Relaxed structures from a DFT study of Ge substituting for Al at the Σ3 (111)[1-10] symmetric tilt grain boundary in CsCl-type NiAl

They can include metastable forms and reference structures, such as a clean host or a free molecule. Learned potentials proposed many of the starting structures, and made any amorphous part.

A periodic cell (Al63GeNi64), relaxed in r2SCAN:
128
Lattice="11.455 0 0 0 11.455 0 0 0 11.455" pbc="T T T"
Ni 0.014 0.014 0.016
Ni 2.849 0.015 0.016
Ni 0.014 2.849 0.015
Ni 2.848 2.849 0.016
Ni 5.725 5.726 0
Ni 8.591 5.726 0
Ni 5.726 8.592 0
Ni 8.591 8.592 0
Ge 1.431 1.432 1.433
Al 4.327 1.431 1.433
Al 7.159 1.432 1.433
Al 9.99 1.432 1.433
Al 1.431 4.328 1.433
Al 4.295 4.295 1.433
Al 7.158 4.297 1.433
Al 10.022 4.295 1.433
Al 1.431 7.159 1.433
Al 4.296 7.16 1.433
Al 7.159 7.159 1.433
Al 10.021 7.159 1.433
Al 1.431 9.991 1.433
Al 4.295 10.024 1.433
Al 7.159 10.022 1.433
Al 10.022 10.023 1.433
Ni 0.014 0.015 2.85
Ni 2.848 0.015 2.85
Ni 0.013 2.849 2.849
Ni 2.848 2.849 2.849
Ni 5.728 2.865 2.867
Ni 8.589 2.866 2.867
Ni 2.865 5.729 2.866
Ni 5.725 5.726 2.865
Ni 8.591 5.726 2.865
Ni 11.452 5.729 2.867
Ni 2.865 8.589 2.866
Ni 5.726 8.592 2.865
Ni 8.592 8.592 2.865
Ni 11.452 8.59 2.866
Ni 5.728 11.453 2.866
Ni 8.589 11.453 2.867
Al 1.431 1.432 4.329
Al 4.294 1.432 4.296
Al 7.159 1.432 4.298
Al 10.023 1.432 4.296
Al 1.431 4.295 4.296
Al 4.291 4.292 4.293
Al 7.158 4.297 4.298
Al 10.026 4.292 4.293
Al 1.431 7.16 4.298
Al 4.296 7.159 4.298
Al 7.158 7.159 4.295
Al 10.021 7.159 4.298
Al 1.431 10.023 4.296
Al 4.291 10.027 4.292
Al 7.159 10.022 4.298
Al 10.026 10.027 4.293
Ni 5.725 -0.001 5.727
Ni 8.591 -0.001 5.727
Ni 2.865 2.866 5.73
Ni 5.725 2.864 5.727
Ni 8.592 2.864 5.727
Ni 11.452 2.866 5.73
Ni 2.864 5.726 5.727
Ni 5.727 5.728 5.729
Ni 8.59 5.728 5.729
Ni 11.454 5.726 5.727
Ni 2.864 8.592 5.727
Ni 5.727 8.591 5.729
Ni 8.59 8.591 5.729
Ni 11.454 8.592 5.727
Ni 2.865 11.453 5.73
Ni 11.452 11.453 5.73
Al 1.431 1.432 7.16
Al 4.296 1.432 7.16
Al 7.158 1.432 7.16
Al 10.021 1.432 7.16
Al 1.431 4.297 7.16
Al 4.296 4.297 7.16
Al 7.158 4.295 7.16
Al 10.021 4.297 7.16
Al 1.431 7.159 7.16
Al 4.294 7.159 7.16
Al 7.158 7.159 7.16
Al 10.023 7.159 7.16
Al 1.431 10.022 7.16
Al 4.296 10.022 7.16
Al 7.159 10.024 7.16
Al 10.021 10.022 7.16
Ni 5.725 -0.001 8.593
Ni 8.592 -0.001 8.593
Ni 2.865 2.866 8.59
Ni 5.726 2.864 8.593
Ni 8.591 2.864 8.593
Ni 11.452 2.866 8.591
Ni 2.864 5.726 8.593
Ni 5.727 5.728 8.592
Ni 8.59 5.728 8.592
Ni 11.453 5.726 8.593
Ni 2.864 8.592 8.593
Ni 5.727 8.591 8.592
Ni 8.59 8.591 8.592
Ni 11.453 8.592 8.593
Ni 2.865 11.453 8.59
Ni 11.452 11.453 8.59
Al 1.431 1.432 9.992
Al 4.295 1.432 10.024
Al 7.159 1.432 10.023
Al 10.023 1.432 10.024
Al 1.431 4.295 10.024
Al 4.291 4.292 10.028
Al 7.158 4.297 10.023
Al 10.026 4.292 10.028
Al 1.431 7.159 10.022
Al 4.296 7.159 10.023
Al 7.159 7.159 10.025
Al 10.021 7.159 10.023
Al 1.431 10.023 10.024
Al 4.291 10.027 10.028
Al 7.159 10.022 10.023
Al 10.026 10.027 10.028
Ni 5.728 2.866 11.454
Ni 8.589 2.866 11.454
Ni 2.865 5.729 11.454
Ni 11.452 5.729 11.454
Ni 2.865 8.59 11.453
Ni 11.452 8.589 11.454
Ni 5.729 11.453 11.454
Ni 8.589 11.453 11.454

A periodic cell (Al63GeNi64), relaxed in r2SCAN with the first 20 atoms held:
128
Lattice="8.0999 0 0 4.05 7.0148 0 0 0 27.1272" pbc="T T T"
Al 1.012 0.585 0
Al 5.062 0.585 0
Al 3.037 4.092 0
Al 7.087 4.092 0
Ni 5.062 2.923 1.181
Ni 9.112 2.923 1.181
Ni 7.087 6.43 1.181
Ni 11.137 6.43 1.181
Al 3.037 1.754 1.759
Al 7.087 1.754 1.759
Al 5.062 5.261 1.759
Al 9.112 5.261 1.759
Al 3.037 1.754 25.368
Al 7.087 1.754 25.368
Al 5.062 5.261 25.368
Al 9.112 5.261 25.368
Ni 5.062 2.923 25.946
Ni 9.112 2.923 25.946
Ni 7.087 6.43 25.946
Ni 11.137 6.43 25.946
Ni 1.013 0.585 2.58
Ni 5.062 0.585 2.58
Ni 3.038 4.092 2.58
Ni 7.088 4.093 2.581
Al 5.067 2.926 3.523
Al 9.115 2.926 3.523
Al 7.091 6.432 3.523
Al 11.141 6.433 3.522
Ni 3.042 1.757 4.284
Ni 7.093 1.757 4.289
Ni 5.067 5.264 4.289
Ni 9.118 5.265 4.288
Al 1.019 0.589 5.109
Al 5.068 0.589 5.109
Al 3.044 4.095 5.109
Al 7.094 4.096 5.114
Ni 5.07 2.928 5.975
Ni 9.121 2.928 5.974
Ni 7.096 6.436 5.974
Ni 11.146 6.436 5.972
Al 3.045 1.759 6.777
Al 7.095 1.76 6.777
Al 5.072 5.265 6.777
Al 9.119 5.265 6.777
Ni 1.019 0.589 7.576
Ni 5.071 0.589 7.576
Ni 3.045 4.098 7.576
Ni 7.095 4.097 7.593
Al 5.07 2.928 8.446
Al 9.123 2.928 8.445
Al 7.096 6.437 8.445
Al 11.146 6.436 8.442
Ni 3.047 1.759 9.273
Ni 7.097 1.764 9.266
Ni 5.076 5.265 9.266
Ni 9.118 5.265 9.266
Al 1.003 0.58 10.019
Al 5.094 0.58 10.019
Al 3.049 4.122 10.019
Al 7.099 4.099 10.044
Ni 5.073 2.929 10.983
Ni 9.132 2.929 10.983
Ni 7.102 6.444 10.983
Ni 11.152 6.439 10.995
Ge 3.053 1.763 11.759
Al 7.103 1.76 11.809
Al 5.075 5.272 11.809
Al 9.13 5.272 11.809
Ni 1.067 0.616 12.373
Ni 5.041 0.615 12.373
Ni 3.053 4.058 12.373
Ni 7.103 4.101 12.386
Al 5.095 2.942 13.589
Al 9.108 2.942 13.589
Al 7.101 6.417 13.589
Al 11.152 6.439 13.561
Ni 1.02 0.589 14.748
Ni 5.086 0.59 14.748
Ni 3.053 4.111 14.748
Ni 7.103 4.102 14.761
Al 3.053 1.763 15.325
Al 7.103 1.762 15.338
Al 5.077 5.271 15.339
Al 9.128 5.271 15.339
Ni 5.075 2.93 16.153
Ni 9.129 2.93 16.153
Ni 7.102 6.442 16.154
Ni 11.152 6.439 16.151
Al 1.025 0.592 17.093
Al 5.073 0.592 17.093
Al 3.049 4.098 17.093
Al 7.099 4.099 17.099
Ni 3.048 1.76 17.855
Ni 7.098 1.757 17.862
Ni 5.07 5.269 17.863
Ni 9.125 5.269 17.863
Al 5.072 2.928 18.683
Al 9.122 2.928 18.683
Al 7.097 6.436 18.683
Al 11.147 6.436 18.684
Ni 1.02 0.59 19.544
Ni 5.07 0.59 19.544
Ni 3.045 4.097 19.544
Ni 7.095 4.097 19.546
Al 3.046 1.759 20.348
Al 7.095 1.759 20.35
Al 5.071 5.266 20.351
Al 9.121 5.266 20.35
Ni 5.07 2.928 21.155
Ni 9.121 2.928 21.155
Ni 7.096 6.436 21.155
Ni 11.146 6.436 21.156
Al 1.019 0.589 22.016
Al 5.069 0.589 22.016
Al 3.044 4.096 22.016
Al 7.094 4.096 22.016
Ni 3.043 1.757 22.837
Ni 7.093 1.757 22.84
Ni 5.068 5.265 22.84
Ni 9.118 5.265 22.84
Al 5.066 2.925 23.605
Al 9.117 2.925 23.605
Al 7.091 6.433 23.605
Al 11.141 6.433 23.605
Ni 1.013 0.585 24.546
Ni 5.063 0.585 24.546
Ni 3.038 4.093 24.546
Ni 7.088 4.093 24.545

A periodic cell (Al63GeNi64), relaxed in r2SCAN with the first 20 atoms held:
128
Lattice="8.0999 0 0 4.05 7.0148 0 0 0 27.1272" pbc="T T T"
Al 1.012 0.585 0
Al 5.062 0.585 0
Al 3.037 4.092 0
Al 7.087 4.092 0
Ni 5.062 2.923 1.181
Ni 9.112 2.923 1.181
Ni 7.087 6.43 1.181
Ni 11.137 6.43 1.181
Al 3.037 1.754 1.759
Al 7.087 1.754 1.759
Al 5.062 5.261 1.759
Al 9.112 5.261 1.759
Al 3.037 1.754 25.368
Al 7.087 1.754 25.368
Al 5.062 5.261 25.368
Al 9.112 5.261 25.368
Ni 5.062 2.923 25.946
Ni 9.112 2.923 25.946
Ni 7.087 6.43 25.946
Ni 11.137 6.43 25.946
Ni 1.013 0.585 2.582
Ni 5.063 0.585 2.58
Ni 3.037 4.093 2.581
Ni 7.088 4.093 2.581
Al 5.066 2.925 3.521
Al 9.116 2.925 3.523
Al 7.091 6.432 3.523
Al 11.14 6.432 3.523
Ni 3.042 1.757 4.285
Ni 7.092 1.757 4.286
Ni 5.067 5.264 4.286
Ni 9.117 5.264 4.289
Al 1.018 0.588 5.111
Al 5.068 0.588 5.111
Al 3.043 4.096 5.111
Al 7.093 4.096 5.111
Ni 5.07 2.928 5.969
Ni 9.12 2.929 5.974
Ni 7.096 6.434 5.974
Ni 11.143 6.434 5.975
Al 3.044 1.758 6.772
Al 7.095 1.758 6.773
Al 5.069 5.266 6.773
Al 9.119 5.266 6.781
Ni 1.02 0.589 7.582
Ni 5.07 0.589 7.584
Ni 3.045 4.096 7.584
Ni 7.094 4.096 7.585
Al 5.071 2.928 8.442
Al 9.12 2.929 8.447
Al 7.097 6.434 8.447
Al 11.144 6.435 8.447
Ni 3.048 1.76 9.25
Ni 7.094 1.76 9.251
Ni 5.071 5.264 9.251
Ni 9.121 5.267 9.274
Al 1.022 0.591 10.031
Al 5.072 0.589 10.036
Al 3.045 4.099 10.036
Al 7.1 4.099 10.036
Ni 5.075 2.931 10.966
Ni 9.125 2.939 10.988
Ni 7.107 6.434 10.988
Ni 11.143 6.434 10.987
Al 3.035 1.753 11.761
Al 7.116 1.753 11.762
Al 5.076 5.287 11.762
Al 9.125 5.269 11.819
Ni 1.026 0.593 12.381
Ni 5.076 0.617 12.382
Ni 3.072 4.088 12.382
Ni 7.08 4.088 12.382
Ge 5.073 2.929 13.563
Al 9.124 2.923 13.563
Al 7.093 6.441 13.563
Al 11.156 6.441 13.563
Ni 1.026 0.593 14.746
Ni 5.076 0.617 14.745
Ni 3.072 4.088 14.745
Ni 7.08 4.088 14.745
Al 9.125 5.269 15.307
Al 3.035 1.753 15.367
Al 7.116 1.753 15.365
Al 5.076 5.287 15.365
Ni 9.125 2.939 16.14
Ni 7.107 6.434 16.139
Ni 11.143 6.434 16.14
Ni 5.075 2.931 16.161
Al 1.022 0.591 17.096
Al 5.072 0.589 17.091
Al 3.045 4.099 17.091
Al 7.099 4.1 17.091
Ni 3.047 1.76 17.877
Ni 7.094 1.76 17.876
Ni 5.071 5.264 17.876
Ni 9.121 5.267 17.852
Al 5.07 2.928 18.685
Al 9.12 2.93 18.68
Al 7.097 6.435 18.68
Al 11.144 6.435 18.68
Ni 1.019 0.589 19.544
Ni 5.069 0.589 19.543
Ni 3.045 4.097 19.543
Ni 7.094 4.096 19.543
Al 9.119 5.266 20.346
Al 3.044 1.758 20.355
Al 7.095 1.758 20.354
Al 5.069 5.266 20.354
Ni 5.07 2.928 21.158
Ni 9.12 2.93 21.152
Ni 7.096 6.434 21.153
Ni 11.143 6.434 21.152
Al 1.018 0.588 22.016
Al 5.068 0.588 22.016
Al 3.043 4.096 22.016
Al 7.093 4.096 22.016
Ni 3.042 1.757 22.842
Ni 7.092 1.757 22.841
Ni 5.067 5.264 22.841
Ni 9.117 5.264 22.838
Al 5.066 2.925 23.606
Al 9.116 2.926 23.604
Al 7.091 6.433 23.604
Al 11.14 6.432 23.604
Ni 1.013 0.585 24.545
Ni 5.063 0.585 24.547
Ni 3.037 4.093 24.546
Ni 7.088 4.093 24.546

A periodic cell (Al63GeNi64), relaxed in r2SCAN with the first 20 atoms held:
128
Lattice="8.0999 0 0 4.05 7.0148 0 0 0 27.1272" pbc="T T T"
Al 1.012 0.585 0
Al 5.062 0.585 0
Al 3.037 4.092 0
Al 7.087 4.092 0
Ni 5.062 2.923 1.181
Ni 9.112 2.923 1.181
Ni 7.087 6.43 1.181
Ni 11.137 6.43 1.181
Al 3.037 1.754 1.759
Al 7.087 1.754 1.759
Al 5.062 5.261 1.759
Al 9.112 5.261 1.759
Al 3.037 1.754 25.368
Al 7.087 1.754 25.368
Al 5.062 5.261 25.368
Al 9.112 5.261 25.368
Ni 5.062 2.923 25.946
Ni 9.112 2.923 25.946
Ni 7.087 6.43 25.946
Ni 11.137 6.43 25.946
Ni 1.013 0.585 2.583
Ni 5.063 0.585 2.581
Ni 3.038 4.092 2.581
Ni 7.088 4.092 2.582
Al 5.066 2.925 3.526
Al 9.116 2.925 3.524
Al 7.09 6.433 3.524
Al 11.141 6.433 3.524
Ni 3.041 1.756 4.292
Ni 7.094 1.756 4.292
Ni 5.068 5.266 4.292
Ni 9.117 5.264 4.285
Al 1.018 0.589 5.121
Al 5.068 0.59 5.112
Al 3.045 4.095 5.112
Al 7.092 4.095 5.112
Ni 5.071 2.928 5.984
Ni 9.12 2.926 5.976
Ni 7.094 6.436 5.976
Ni 11.147 6.436 5.976
Al 3.046 1.759 6.785
Al 7.094 1.759 6.785
Al 5.07 5.265 6.785
Al 9.12 5.266 6.768
Ni 1.019 0.589 7.611
Ni 5.07 0.59 7.583
Ni 3.045 4.097 7.583
Ni 7.094 4.096 7.584
Al 9.121 2.95 8.437
Al 7.115 6.425 8.437
Al 11.127 6.425 8.437
Al 5.071 2.928 8.46
Ni 3.03 1.75 9.292
Ni 7.113 1.75 9.291
Ni 5.072 5.286 9.29
Ni 9.121 5.267 9.265
Ge 1.023 0.591 10.025
Al 5.073 0.593 10.039
Al 3.05 4.098 10.039
Al 7.097 4.098 10.04
Ni 5.076 2.932 10.986
Ni 9.126 2.923 10.984
Ni 7.094 6.443 10.984
Ni 11.16 6.444 10.983
Al 3.073 1.775 11.845
Al 7.081 1.775 11.845
Al 5.077 5.246 11.845
Al 9.127 5.27 11.788
Ni 1.028 0.594 12.339
Ni 5.078 0.586 12.382
Ni 3.046 4.106 12.382
Ni 7.109 4.105 12.383
Al 5.076 2.931 13.577
Al 9.126 2.936 13.565
Al 7.105 6.436 13.565
Al 11.147 6.436 13.565
Ni 1.028 0.594 14.716
Ni 5.078 0.596 14.747
Ni 3.054 4.101 14.747
Ni 7.101 4.101 14.747
Al 3.05 1.762 15.326
Al 7.103 1.762 15.325
Al 5.077 5.272 15.325
Al 9.127 5.27 15.323
Ni 5.077 2.932 16.148
Ni 9.126 2.931 16.142
Ni 7.101 6.439 16.142
Ni 11.152 6.439 16.142
Al 1.023 0.592 17.074
Al 5.073 0.592 17.088
Al 3.048 4.099 17.088
Al 7.098 4.099 17.088
Ni 3.046 1.759 17.854
Ni 7.098 1.759 17.854
Ni 5.072 5.269 17.854
Ni 9.122 5.267 17.854
Al 5.071 2.929 18.678
Al 9.121 2.928 18.676
Al 7.096 6.436 18.676
Al 11.146 6.436 18.676
Ni 1.02 0.589 19.534
Ni 5.07 0.589 19.539
Ni 3.044 4.097 19.539
Ni 7.095 4.097 19.539
Al 3.045 1.759 20.345
Al 7.095 1.759 20.345
Al 5.07 5.266 20.345
Al 9.12 5.266 20.345
Ni 5.07 2.928 21.152
Ni 9.12 2.928 21.15
Ni 7.095 6.435 21.15
Ni 11.145 6.435 21.15
Al 1.018 0.589 22.011
Al 5.068 0.588 22.013
Al 3.043 4.096 22.013
Al 7.094 4.096 22.013
Ni 3.042 1.757 22.836
Ni 7.093 1.757 22.836
Ni 5.067 5.265 22.836
Ni 9.117 5.265 22.838
Al 5.066 2.925 23.603
Al 9.116 2.925 23.603
Al 7.09 6.433 23.603
Al 11.141 6.433 23.603
Ni 1.013 0.585 24.544
Ni 5.063 0.585 24.544
Ni 3.038 4.093 24.544
Ni 7.088 4.093 24.544

A slab (Al63GeNi64), relaxed in r2SCAN with the first 20 atoms held:
128
Lattice="8.0999 0 0 4.05 7.0148 0 0 0 38.69" pbc="T T F"
Al 3.035 1.76 18.097
Al 7.085 1.76 18.097
Al 5.06 5.267 18.097
Al 9.11 5.267 18.097
Ni 5.06 2.929 18.69
Ni 9.11 2.929 18.69
Ni 7.085 6.436 18.69
Ni 11.135 6.436 18.69
Al 1.01 0.59 19.867
Al 5.06 0.59 19.867
Al 3.035 4.098 19.867
Al 7.085 4.098 19.867
Ni 5.06 2.929 21.057
Ni 9.11 2.929 21.057
Ni 7.085 6.436 21.057
Ni 11.135 6.436 21.057
Al 3.035 1.76 21.625
Al 7.085 1.76 21.625
Al 5.06 5.267 21.625
Al 9.11 5.267 21.625
Ge 5.051 2.924 6.453
Al 9.101 2.915 6.537
Al 7.07 6.434 6.538
Al 11.132 6.434 6.538
Ni 1.001 0.581 7.346
Ni 5.051 0.591 7.363
Ni 3.034 4.084 7.362
Ni 7.066 4.083 7.362
Al 9.101 5.258 8.025
Al 3.031 1.753 8.055
Al 7.072 1.753 8.056
Al 5.051 5.253 8.056
Ni 5.051 2.919 8.94
Ni 9.101 2.919 8.961
Ni 7.077 6.427 8.961
Ni 11.126 6.427 8.961
Al 1.002 0.582 9.771
Al 5.052 0.584 9.779
Al 3.029 4.089 9.779
Al 7.076 4.089 9.779
Ni 3.026 1.752 10.6
Ni 7.08 1.752 10.601
Ni 5.053 5.263 10.601
Ni 9.103 5.26 10.585
Al 5.053 2.922 11.415
Al 9.103 2.926 11.424
Al 7.082 6.428 11.424
Al 11.124 6.427 11.424
Ni 1.004 0.586 12.256
Ni 5.054 0.588 12.271
Ni 3.03 4.094 12.271
Ni 7.079 4.094 12.271
Al 3.029 1.755 13.086
Al 7.08 1.755 13.086
Al 5.054 5.263 13.086
Al 9.104 5.263 13.084
Ni 5.054 2.923 13.882
Ni 9.105 2.923 13.887
Ni 7.079 6.431 13.887
Ni 11.13 6.431 13.887
Al 1.006 0.587 14.746
Al 5.056 0.587 14.749
Al 3.031 4.094 14.749
Al 7.081 4.094 14.749
Ni 3.031 1.756 15.569
Ni 7.082 1.756 15.57
Ni 5.056 5.264 15.57
Ni 9.107 5.263 15.572
Al 5.058 2.926 16.34
Al 9.107 2.926 16.341
Al 7.082 6.434 16.342
Al 11.133 6.434 16.342
Ni 1.009 0.59 17.282
Ni 5.059 0.59 17.279
Ni 3.035 4.097 17.28
Ni 7.083 4.097 17.279
Ni 1.01 0.59 22.461
Ni 5.06 0.59 22.461
Ni 3.035 4.097 22.462
Ni 7.085 4.097 22.462
Al 5.06 2.926 23.397
Al 9.11 2.926 23.397
Al 7.085 6.433 23.397
Al 11.135 6.433 23.397
Ni 3.035 1.756 24.157
Ni 7.085 1.756 24.157
Ni 5.06 5.263 24.157
Ni 9.11 5.263 24.157
Al 1.01 0.586 24.991
Al 5.061 0.586 24.991
Al 3.036 4.093 24.991
Al 7.085 4.093 24.991
Ni 5.061 2.924 25.845
Ni 9.111 2.925 25.845
Ni 7.086 6.432 25.845
Ni 11.136 6.432 25.845
Al 3.036 1.754 26.654
Al 7.086 1.754 26.654
Al 5.061 5.261 26.654
Al 9.111 5.261 26.654
Ni 1.011 0.584 27.468
Ni 5.061 0.584 27.468
Ni 3.036 4.092 27.468
Ni 7.086 4.092 27.468
Al 5.061 2.923 28.331
Al 9.111 2.923 28.331
Al 7.086 6.431 28.331
Al 11.136 6.431 28.331
Ni 3.036 1.753 29.137
Ni 7.086 1.753 29.137
Ni 5.061 5.261 29.137
Ni 9.111 5.261 29.137
Al 1.011 0.585 29.917
Al 5.061 0.585 29.917
Al 3.036 4.092 29.917
Al 7.086 4.092 29.917
Ni 5.061 2.922 30.859
Ni 9.111 2.922 30.859
Ni 7.086 6.429 30.858
Ni 11.136 6.429 30.858
Al 3.036 1.753 31.674
Al 7.086 1.753 31.674
Al 5.061 5.26 31.674
Al 9.111 5.26 31.674
Ni 1.011 0.584 32.184
Ni 5.061 0.584 32.184
Ni 3.036 4.091 32.184
Ni 7.086 4.091 32.184

A slab (Al63GeNi64), relaxed in r2SCAN with the first 20 atoms held:
128
Lattice="8.0999 0 0 4.05 7.0148 0 0 0 38.69" pbc="T T F"
Al 3.035 1.76 18.097
Al 7.085 1.76 18.097
Al 5.06 5.267 18.097
Al 9.11 5.267 18.097
Ni 5.06 2.929 18.69
Ni 9.11 2.929 18.69
Ni 7.085 6.436 18.69
Ni 11.135 6.436 18.69
Al 1.01 0.59 19.867
Al 5.06 0.59 19.867
Al 3.035 4.098 19.867
Al 7.085 4.098 19.867
Ni 5.06 2.929 21.057
Ni 9.11 2.929 21.057
Ni 7.085 6.436 21.057
Ni 11.135 6.436 21.057
Al 3.035 1.76 21.625
Al 7.085 1.76 21.625
Al 5.06 5.267 21.625
Al 9.11 5.267 21.625
Al 5.053 2.921 6.522
Al 9.103 2.921 6.522
Al 7.078 6.429 6.522
Al 11.128 6.429 6.522
Ni 1.003 0.58 7.366
Ni 5.053 0.58 7.366
Ni 3.028 4.087 7.366
Ni 7.078 4.087 7.366
Al 3.029 1.75 8.04
Al 7.079 1.75 8.04
Al 5.053 5.257 8.04
Al 9.103 5.257 8.04
Ni 5.054 2.918 8.955
Ni 9.104 2.919 8.955
Ni 7.079 6.426 8.955
Ni 11.129 6.426 8.955
Al 1.004 0.582 9.781
Al 5.054 0.582 9.781
Al 3.029 4.089 9.781
Al 7.079 4.089 9.781
Ni 3.03 1.752 10.591
Ni 7.08 1.752 10.591
Ni 5.055 5.26 10.591
Ni 9.105 5.26 10.591
Al 5.055 2.921 11.422
Al 9.105 2.921 11.422
Al 7.08 6.429 11.422
Al 11.13 6.429 11.422
Ni 1.006 0.586 12.269
Ni 5.056 0.586 12.27
Ni 3.031 4.094 12.269
Ni 7.081 4.094 12.27
Al 3.031 1.754 13.082
Al 7.081 1.754 13.083
Al 5.056 5.262 13.083
Al 9.106 5.262 13.083
Ni 5.056 2.923 13.886
Ni 9.106 2.923 13.886
Ni 7.081 6.43 13.886
Ni 11.131 6.43 13.886
Al 1.007 0.586 14.75
Al 5.057 0.587 14.75
Al 3.032 4.094 14.75
Al 7.082 4.094 14.75
Ni 3.032 1.756 15.567
Ni 7.082 1.756 15.568
Ni 5.057 5.263 15.568
Ni 9.107 5.263 15.568
Al 5.058 2.926 16.342
Al 9.108 2.926 16.342
Al 7.083 6.434 16.342
Al 11.133 6.433 16.342
Ni 1.009 0.59 17.282
Ni 5.06 0.59 17.282
Ni 3.034 4.098 17.282
Ni 7.085 4.097 17.281
Ni 1.01 0.59 22.459
Ni 5.06 0.59 22.459
Ni 3.035 4.097 22.459
Ni 7.085 4.097 22.461
Al 5.06 2.926 23.398
Al 9.111 2.926 23.398
Al 7.085 6.434 23.398
Al 11.135 6.433 23.396
Ni 3.035 1.756 24.16
Ni 7.085 1.755 24.157
Ni 5.06 5.263 24.156
Ni 9.11 5.263 24.156
Al 1.012 0.587 24.988
Al 5.059 0.587 24.988
Al 3.035 4.092 24.988
Al 7.085 4.094 24.992
Ni 5.057 2.922 25.85
Ni 9.114 2.922 25.85
Ni 7.085 6.436 25.849
Ni 11.135 6.432 25.84
Al 3.036 1.754 26.674
Al 7.086 1.756 26.651
Al 5.062 5.26 26.651
Al 9.109 5.26 26.651
Ni 1.01 0.583 27.459
Ni 5.062 0.583 27.459
Ni 3.036 4.093 27.458
Ni 7.085 4.091 27.471
Al 5.054 2.919 28.333
Al 9.117 2.919 28.333
Al 7.086 6.437 28.334
Al 11.136 6.43 28.328
Ni 7.086 1.756 29.129
Ni 5.064 5.259 29.129
Ni 9.108 5.259 29.129
Ni 3.036 1.753 29.215
Al 0.988 0.571 29.895
Al 5.084 0.571 29.895
Al 3.036 4.119 29.895
Al 7.086 4.092 29.919
Ni 5.04 2.909 30.858
Ni 9.131 2.91 30.858
Ni 11.136 6.429 30.904
Ni 7.086 6.451 30.857
Al 7.086 1.752 31.666
Al 5.061 5.26 31.666
Al 9.111 5.259 31.666
Ge 3.036 1.752 31.785
Ni 1.043 0.602 32.163
Ni 5.028 0.602 32.163
Ni 3.036 4.052 32.163
Ni 7.086 4.09 32.177
